compound & symmetry & case & method & remark & result \\
\hline
Sn6H14O5 & C2 & at 3 GPa & HISS & - & average electron effective mass 0.54 m0 \\
TiNbN2 & P4/mmm & +0.8% biaxial strain in the (001) plane & LAK & - & electronic density of states near the Fermi level (within about 0.2 eV) 0.465 states/eV per atom; Fermi-surface average of vF 7.900 10⁵ m/s \\
rhombohedral HfNb3C3Si & R3m & - & GGA-PBEsol & - & computed VBM–CBM gap 0.0 eV \\
rhombohedral In3Al2N4Sb & R3m & at 1.5 GPa & DFT-LDA & - & computed VBM–CBM gap 0.0 eV \\
Co2AgNi & P4/mmm & - & GGA-PBEsol & - & c13 146.5 GPa; c33 258.8 GPa; c44 113.0 GPa; largest single-site spin moment (m_max) 1.726 μ_B; magnetocrystalline anisotropy energy E_MCA (positive favors an easy axis) 0.133 meV atom⁻¹; magnetocrystalline anisotropy energy density (positive for an easy axis) 1.785 MJ/m³ \\
trigonal Ge3Si2C & P3m1 & at 4 GPa & r²SCAN & - & electronic density of states near the Fermi level (within about 0.4 eV) 0.114 states/eV per atom \\
tetragonal intermetallic RhCo3Al4 & P4/mmm & +2.25% uniaxial strain along [001] & MACE-MPA-0 (machine-learned potential) & - & energy difference ΔE with respect to the unstrained lattice 3.715 meV atom⁻¹; uniaxial stress (+ tensile, − compressive) 4.253 GPa \\
In2Al3P5 & R3m & - & r²SCAN & - & average electron effective mass 0.36 m0 \\
tetragonal ordered Ba0.5Sr0.5FeO3 & P4/mmm & - & OFR2 & doubtful: it includes the strain energy of another functional's geometry & E_f -2.1 eV per atom \\
cubic intermetallic Ti3Ru & Fm-3m & at 2.5 GPa & PET-OMat-S (machine-learned potential) & - & V/N 15 Å3/atom \\
CdHg3Ge2Si2P8 & C2 & - & GGA-PBEsol & - & V/N 22 Å3/atom \\
Pb2MgSn2S5 & R-3m & - & DFT-LDA & - & V/N 23 Å3/atom \\
orthorhombic Mn2ZrCSi & Cmcm & spins ferromagnetic & GGA-PBEsol & - & net magnetization 0.4 Bohr magnetons per atom \\
MgSc2SiS6 & R-3 & - & SevenNet-0 (machine-learned potential) & - & lowest ω_opt(Γ) (< 0 if imaginary) 117.4 cm^-1 \\
orthorhombic CaIrSiSn & Cmc2_1 & at 2 GPa & HSE & - & electronic density of states near the Fermi level (within about 0.2 eV) 0.257 states/eV per atom \\
rhombohedral intermetallic Ta2Nb3Ti2 & R-3m & - & rVV10 & - & E_f 0.1 eV per atom \\
Al4CO4 & Cmc21 & +2% biaxial strain in the (001) plane & GGA-PBEsol & doubtful & harmonic mean of the directional hole effective masses 1.986 m0 \\
tetragonal iron nickel germanide (FeNi6Ge) & P4/mmm & +1.6% uniaxial strain along [001] & GGA-PBEsol & - & net magnetization 0.7 Bohr magnetons per atom \\
orthorhombic hafnium boride (Hf3B4) & Immm & at 5 GPa & r²SCAN & - & maximum distance from Hf to its first-shell neighbors 2.729 angstrom; volumetric change -2.150 % \\
BaMg2Au2 & I4/mmm & - & PBEsol+D3(BJ) & - & electronic density of states near the Fermi level (within about 0.2 eV) 0.483 states/eV per atom \\
trigonal intermetallic Sc3TiPd12 & P-3m1 & - & r²SCAN & - & ρ 9.782 g cm⁻³; average distance from each atom to its closest neighbor 2.772 angstrom; unit-cell parameter a 5.598 angstrom; cell length c 9.131 angstrom; average nearest-neighbor distance at the 12-coordinate Sc site 2.804 angstrom \\
rhombohedral ordered RbAu3Sn0.5Ge0.5 & R3m & - & HSE & doubtful: it includes the strain energy of another functional's geometry & E_f -0.2 eV per atom \\
tetragonal tungsten aluminum germanide (WAlGe) & I4mm & - & PET-OMat-S (machine-learned potential) & - & lowest ω_opt(Γ) (< 0 if imaginary) 187.3 cm^-1 \\
hexagonal calcium antimonide (CaSb) & P6_3/mmc & +3% biaxial strain in the (0001) plane & HSE & - & V/N 34 Å3/atom \\